Computed values

A neutral N vacancy defect in HfNbCN (P-6m2, #187) (32-atom cell, from the pure elements) was studied in DFT (r2SCAN) (remark: doubtful: it includes the strain energy of another functional's geometry), where its formation energy E_f equals 3.23 eV.

A neutral Cl-on-Br antisite in K3Cl2Br (P-3m1) (36-atom cell, from the pure elements) was studied in vdW-DF-cx (remark: doubtful: it includes the strain energy of another functional's geometry), where its formation energy E_f equals -0.27 eV.

A neutral Sb vacancy defect (site 2 of 2) in Ga5As3Sb2 (Cm, #8) (30-atom cell, from the pure elements) was studied in PBE+D3 (remark: doubtful: it includes the strain energy of another functional's geometry), where its formation energy E_f equals 2.24 eV.

Within MACE-MPA-0 (machine-learned potential), a neutral Co-on-Zn antisite defect in Co3ZnSi5 (P3m1, #156) (36-atom cell, from the pure elements) is found to have a formation energy E_f of 0.02 eV.

A neutral Se-on-S antisite in PdSeS (P212121) (24-atom cell, from the pure elements) was studied in LAK (remark: doubtful: it includes the strain energy of another functional's geometry), where its formation energy E_f equals 0.39 eV.

Within SevenNet-0 (machine-learned potential), a neutral Mo vacancy in MoSiC2 (P63mc) (32-atom cell, from the pure elements) is found to have a formation energy E_f of 3.92 eV.

Within PBEsol+D3, a neutral O vacancy defect (site 1 of 5) in LaAs3O9 (C222_1, #20) (26-atom cell, from the pure elements) (remark: doubtful: it includes the strain energy of another functional's geometry) is found to have a formation energy E_f of 2.36 eV.

Within PET-OMat-S (machine-learned potential), a neutral Sb vacancy defect in cobalt triantimonide skutterudite (32-atom cell, Co-rich) is found to have a formation energy E_f of 2.29 eV.

A neutral Al vacancy defect in InAlAsSb (Pmm2, #25) (32-atom cell, from the pure elements) was studied in DFT (PBE), where its formation energy E_f equals 2.70 eV.

A neutral S vacancy defect (site 3 of 3) in Zn2SSe (P3m1, #156) (36-atom cell, from the pure elements) was studied in PET-OMat-S (machine-learned potential), where its formation energy E_f equals 3.55 eV.

A neutral In-on-As antisite defect in In2Ga2P3As (Pmm2, #25) (32-atom cell, from the pure elements) was studied in DFT (PBEsol), where its formation energy E_f equals 2.13 eV.

A neutral Nb vacancy defect in Nb2MoN3 (Cmcm, #63) (36-atom cell, from the pure elements) was studied in PET-OMat-S (machine-learned potential), where its formation energy E_f equals 0.76 eV.

A neutral C vacancy defect (site 5 of 5) in TiSi4C5 (R3m, #160) (40-atom cell, from the pure elements) was studied in DFT (PBEsol), where its formation energy E_f equals 3.35 eV.

Measurements on Au (Fm-3m) find a vacancy formation energy of 0.96 eV (monovacancy, divacancy and detrapping effects included, positron annihilation). A neutral lattice vacancy in face-centered cubic gold (27-atom cell, from the pure elements) was studied in DFT (PBE) (remark: doubtful), where its formation energy E_f equals 0.28 eV.

Within DFT-LDA, a neutral C vacancy defect (site 6 of 8) in TiMo2SiC4 (P3m1, #156) (48-atom cell, from the pure elements) (remark: doubtful: it includes the strain energy of another functional's geometry) is found to have a formation energy E_f of 0.70 eV.

Within r²SCAN+rVV10, the neutral Te self-interstitial in Nb5Te4 (I4/m, #87) (27-atom cell, Nb-rich) (remark: doubtful: it includes the strain energy of another functional's geometry) is found to have a formation energy E_f of 6.95 eV.

Within RPBE, a neutral Si-on-Ge antisite defect in Si4Ge3C (P-43m, #215) (32-atom cell, from the pure elements) (remark: doubtful: it includes the strain energy of another functional's geometry) is found to have a formation energy E_f of -0.22 eV.

The neutral Ga self-interstitial in Ga2AsSb (P3m1, #156) (36-atom cell, from the pure elements) was studied in AM05 (remark: doubtful: it includes the strain energy of another functional's geometry), where its formation energy E_f equals 1.40 eV.

Within MACE-MPA-0 (machine-learned potential), a neutral O vacancy (site 4 of 5) in a sheet of Nb2O5 (28-atom cell, O-rich) is found to have a formation energy E_f of 4.43 eV.

A neutral Al vacancy defect (site 1 of 3) in GaAl3O6 (R3, #146) (40-atom cell, from the pure elements) was studied in DFT (r2SCAN), where its formation energy E_f equals 12.85 eV.

A neutral W-on-Mo antisite in WMoSi4 (C2/m) (36-atom cell, from the pure elements) was studied in PET-OMAD-S (machine-learned potential), where its formation energy E_f equals 0.46 eV.

A neutral In vacancy defect (next to 4 As) in In2Ga4As5Sb (P3m1, #156) (36-atom cell, from the pure elements) was studied in SevenNet-l3i5+D3(BJ) (machine-learned potential), where its formation energy E_f equals 1.48 eV.

Within PET-OMat-S (machine-learned potential), a neutral In vacancy in InGaPSb (R3m) (28-atom cell, from the pure elements) is found to have a formation energy E_f of 0.65 eV.

A neutral Si vacancy defect in a sheet of Pb3SiC2 (24-atom cell, from the pure elements) was studied in DFT (PBE) (remark: doubtful: it includes the strain energy of another functional's geometry), where its formation energy E_f equals 2.03 eV.

A neutral Ge vacancy defect (site 2 of 2) in Zr3Ge3N8 (C2, #5) (28-atom cell, from the pure elements) was studied in PET-OMat-S (machine-learned potential), where its formation energy E_f equals 4.38 eV.

Within MACE-MPA-0 (machine-learned potential), a neutral Y vacancy defect in M'-yttrium tantalate (24-atom cell, from the pure elements) is found to have a formation energy E_f of 12.57 eV.

Within DFT (PBEsol), a neutral Zn vacancy defect in CdZnSSe (Pmc2_1, #26) (32-atom cell, from the pure elements) is found to have a formation energy E_f of 3.53 eV.

A neutral Te-on-S antisite (site 4 of 4) in CdZn4S4Te (Cm) (30-atom cell, from the pure elements) was studied in DFT (PBE), where its formation energy E_f equals 0.69 eV.

A neutral Ge vacancy defect (4-fold site) in Ge3Si3N8 (R-3m, #166) (28-atom cell, from the pure elements) was studied in PET-OMat-S (machine-learned potential), where its formation energy E_f equals 7.72 eV.

A neutral N vacancy defect (next to 1 Al and 5 Sc) in Sc3AlN4 (C2/m, #12) (32-atom cell, from the pure elements) was studied in WC (remark: doubtful: it includes the strain energy of another functional's geometry), where its formation energy E_f equals 4.11 eV.

Neutral Li at an interstitial site in alpha-zinc phosphide (P4_2/nmc, #137) (40-atom cell, P-rich) was studied in DFT (r2SCAN) (remark: doubtful: it includes the strain energy of another functional's geometry), where its formation energy E_f equals -0.36 eV.

Within DFT (PBE), a neutral Se interstitial in TeSe5 (P1) (30-atom cell, Te-rich) is found to have a formation energy E_f of 0.76 eV.